amorphous Si3N4 with 4.3 NH2 and 4.3 NH per nm², reaction N-[C4H8O]* + Hf(OtBu)4 → N-Hf(OtBu)3* + [C4H8O]OtBu* (Hf(OtBu)4 = tetrakis(tert-butoxo)hafnium) at a full inhibitor layer of butanal (bound by butanal → C4H8O*; 0.9 per nm²), 1.16 nm² cell, gas at 10 Pa
functional: transition-state theory on optB88-vdW//r2SCAN+rVV10
remark: not checked against measurements; a higher saddle may lie on the way; an unconfirmed saddle; crowded by its periodic images; its edge-sharing tetrahedra may be unusually reactive; one patch of a glass that a learned potential made; the product can fall back, so it assumes a further step that takes 1 s; the slab has a lower form; with estimated vibrations
log10 of the net rate per site in s⁻¹, ignoring competing reactions (150 °C): -20.4
log10 of the net rate per site in s⁻¹, ignoring competing reactions (250 °C): -17.3
log10 of the net rate per site in s⁻¹, ignoring competing reactions (350 °C): -17.5

amorphous SiO2 surface with an OH density of 4.1 nm⁻², reaction [C4H10O2Si]H* + RuO4 → [C4H10O2Si]ORuO2(OH)* at a full inhibitor layer of butyltrihydroxysilane (bound by Si(nBu)(OH)3 + H* → SiC4H11O2* + H2O; 2.8 per nm²), 1.45 nm² surface unit cell, gas-phase pressure of 10 Pa
functional: transition-state theory on optB88-vdW//r2SCAN+rVV10
remark: not checked against measurements; one patch of a glass that a learned potential made; the product can fall back, so it assumes a further step that takes 1 s; the slab has a lower form; with estimated vibrations
log10 of the net rate per site in s⁻¹, ignoring competing reactions (150 °C): -6.4
log10 of the net rate per site in s⁻¹, ignoring competing reactions (250 °C): -5.9
log10 of the net rate per site in s⁻¹, ignoring competing reactions (350 °C): -6.8

bare tungsten(110), reaction C3H7Si* → C3H7* + Si* at a full inhibitor layer of trichloro(propyl)silane (bound by Si(nPr)Cl3 → SiC3H7* + 3 Cl*; 1.3 per nm²), in-plane cell area 1.48 nm²
functional: transition-state theory on rev-vdW-DF2//r2SCAN+rVV10
remark: r2SCAN+rVV10 missed its lab check on layers' densities and losses; the product can fall back, so it assumes a further step that takes 1 s; the products may lie far above their lowest places
log10 of the net rate per site in s⁻¹, ignoring competing reactions (150 °C): -14.3
log10 of the net rate per site in s⁻¹, ignoring competing reactions (250 °C): -11.5
log10 of the net rate per site in s⁻¹, ignoring competing reactions (350 °C): -9.7
log10 of the net rate per site in s⁻¹, ignoring competing reactions (450 °C): -8.3

bare TiN(100), reaction Ru(EtCp)(dmpd) → Ru(EtCp)* + dmpd* (Ru(EtCp)(dmpd) = (2,4-dimethylpentadienyl)(ethylcyclopentadienyl)ruthenium) at a full inhibitor layer of acetic acid (bound by AcOH → C2H3O2* + ½ H2; 5.6 per nm²), less one molecule per cell,, 1.78 nm² cell, gas at 10 Pa
functional: transition-state theory on rev-vdW-DF2//r2SCAN+rVV10
remark: not checked against measurements; a product has no bond to the surface, and might desorb; from a constrained structure, not a true saddle; with estimated vibrations
log10 of the net rate per site in s⁻¹, ignoring competing reactions (150 °C): -30.1
log10 of the net rate per site in s⁻¹, ignoring competing reactions (250 °C): -24.7
log10 of the net rate per site in s⁻¹, ignoring competing reactions (350 °C): -21.0

H-covered Ru(0001) (1 ML, fcc sites), reaction MoO2Cl2 → MoOCl2* + O*, 1.01 nm² surface unit cell, gas-phase pressure of 10 Pa
functional: transition-state theory on optB88-vdW//r2SCAN+rVV10
remark: r2SCAN+rVV10 missed its lab check on sticking probabilities; another reaction may be faster; the product can fall back, so it assumes a further step that takes 1 s
log10 of the net rate per site in s⁻¹, ignoring competing reactions (150 °C): -18.9
log10 of the net rate per site in s⁻¹, ignoring competing reactions (250 °C): -17.8
log10 of the net rate per site in s⁻¹, ignoring competing reactions (350 °C): -17.0
log10 of the net rate per site in s⁻¹, ignoring competing reactions (450 °C): -16.4

amorphous HfO2 surface with an OH density of 6.7 nm⁻², reaction O-[C5H13O2Si]* + Hf(MeCp)2Me(OMe) → O-Hf(MeCp)2(OMe)* + [C5H13O2Si]Me* (Hf(MeCp)2Me(OMe) = methoxo(methyl)bis(methylcyclopentadienyl)hafnium) at a full inhibitor layer of trimethoxy(propyl)silane (bound by Si(nPr)(OMe)3 + H* → SiC5H13O2* + CH4O; 2.5 per nm²), less one molecule per cell,, 1.19 nm² surface unit cell, gas-phase pressure of 10 Pa
functional: transition-state theory on HSE06-D3(BJ)//r2SCAN+rVV10
remark: not checked against measurements; a spectator ligand has slipped on or left its metal; an unconfirmed saddle; one patch of a glass that a learned potential made; the product can fall back, so it assumes a further step that takes 1 s; with estimated vibrations
log10 of the net rate per site in s⁻¹, ignoring competing reactions (150 °C): -17.8
log10 of the net rate per site in s⁻¹, ignoring competing reactions (250 °C): -17.6
log10 of the net rate per site in s⁻¹, ignoring competing reactions (350 °C): -17.5

amorphous Al2O3 surface with an OH density of 7.2 nm⁻², reaction O-H* + AlMe3 → O-AlMe2* + CH4 (AlMe3 = trimethylaluminium) at a full inhibitor layer of (dimethylamino)trimethylsilane (bound by SiMe3(NMe2) + H* → SiC3H9* + C2H7N; 2.7 per nm²), 1.11 nm² surface unit cell, gas-phase pressure of 10 Pa
functional: transition-state theory on r2SCAN+rVV10
remark: not checked against measurements; one patch of a glass that a learned potential made; the slab has a lower form; with estimated vibrations
log10 of the net rate per site in s⁻¹, ignoring competing reactions (150 °C): 1.6
log10 of the net rate per site in s⁻¹, ignoring competing reactions (250 °C): 0.9
log10 of the net rate per site in s⁻¹, ignoring competing reactions (350 °C): 0.4

Cu2O(100) model of the Cu native oxide, with 5.6 bridging OH sites per nm², reaction O-H* + AlMe2(OiPr) → O-AlMe2* + iPrOH (AlMe2(OiPr) = isopropoxodimethylaluminium), 1.43 nm² surface unit cell, gas-phase pressure of 10 Pa
functional: transition-state theory on HSE06-D3(BJ)//r2SCAN+rVV10
remark: r2SCAN+rVV10 missed its lab check on sticking probabilities; includes a rearrangement of the surface
log10 of the net rate per site in s⁻¹, ignoring competing reactions (150 °C): 4.4
log10 of the net rate per site in s⁻¹, ignoring competing reactions (250 °C): 4.3
log10 of the net rate per site in s⁻¹, ignoring competing reactions (350 °C): 4.3
log10 of the net rate per site in s⁻¹, ignoring competing reactions (450 °C): 4.3

bare molybdenum(110), reaction HfCp(OMe)3 → Hf(C5H5)(OMe)2* + OMe* (HfCp(OMe)3 = (cyclopentadienyl)trimethoxohafnium), 1.12 nm² surface unit cell, gas-phase pressure of 10 Pa
functional: transition-state theory on optB88-vdW//r2SCAN+rVV10
remark: r2SCAN+rVV10 missed its lab check on sticking probabilities; the product can fall back, so it assumes a further step that takes 1 s; with estimated vibrations
log10 of the net rate per site in s⁻¹, ignoring competing reactions (150 °C): 3.1
log10 of the net rate per site in s⁻¹, ignoring competing reactions (250 °C): 2.4
log10 of the net rate per site in s⁻¹, ignoring competing reactions (350 °C): 1.9
log10 of the net rate per site in s⁻¹, ignoring competing reactions (450 °C): 1.5

bare C54-phase TiSi2(001), reaction MoOF4 → MoOF3* + F*, 1.57 nm² surface unit cell, gas-phase pressure of 10 Pa
functional: transition-state theory on r2SCAN+rVV10
remark: this method missed its lab check on sticking probabilities; a lower, reacted state exists; an upper limit; no saddle was found; other bonds change too; the slab has a lower form
log10 of the net rate per site in s⁻¹, ignoring competing reactions (150 °C): 4.3
log10 of the net rate per site in s⁻¹, ignoring competing reactions (250 °C): 4.2
log10 of the net rate per site in s⁻¹, ignoring competing reactions (350 °C): 4.2
log10 of the net rate per site in s⁻¹, ignoring competing reactions (450 °C): 4.2

bare cobalt(0001), reaction [C2H3O2]* + MoO2Cl2 → Cl* + [C2H3O2]MoO2Cl* at a full inhibitor layer of acetic acid (bound by AcOH → C2H3O2* + ½ H2; 6.8 per nm²), 1.47 nm² surface unit cell, gas-phase pressure of 10 Pa
functional: transition-state theory on rev-vdW-DF2//r2SCAN+rVV10
remark: not checked against measurements; no saddle was found; the adsorbed precursor is ionized, so this holds only at about one per cell; the product can fall back, so it assumes a further step that takes 1 s; the products lie above the transition state; with estimated vibrations
log10 of the net rate per site in s⁻¹, ignoring competing reactions (250 °C): -12.9
log10 of the net rate per site in s⁻¹, ignoring competing reactions (400 °C): -13.0
log10 of the net rate per site in s⁻¹, ignoring competing reactions (550 °C): -13.0

bare copper(111), reaction [C4H9S]* + HfCl4 → Cl* + [C4H9S]HfCl3 at a full inhibitor layer of butanethiol (bound by BuSH → C4H9S* + ½ H2; 6.1 per nm²), 1.48 nm² surface unit cell, gas-phase pressure of 10 Pa
functional: transition-state theory on optB88-vdW//r2SCAN+rVV10
remark: not checked against measurements; from a constrained structure, not a true saddle; the final products' energy is unknown; with estimated vibrations
log10 of the net rate per site in s⁻¹, ignoring competing reactions (150 °C): -42.2
log10 of the net rate per site in s⁻¹, ignoring competing reactions (250 °C): -34.1
log10 of the net rate per site in s⁻¹, ignoring competing reactions (350 °C): -28.6